Simulation summary

Q: What does PBEsol + Landauer transport give for Si at the [1-10]-tilt Σ11 (332) symmetric grain boundary in fcc Cu (occupying Cu lattice sites, 0.83 solutes per nm²) (remark: the same calculation in r2SCAN missed its lab check on pure metals' clean boundaries; may not be converged)?
A: The excess specific resistance relative to the clean boundary is 0.017 fΩ m², the resistance-area product is 0.199 fΩ m², the mean electron reflection probability is 18.2 % and the Landauer G/A is 0.9174 ×10¹⁵ S/m².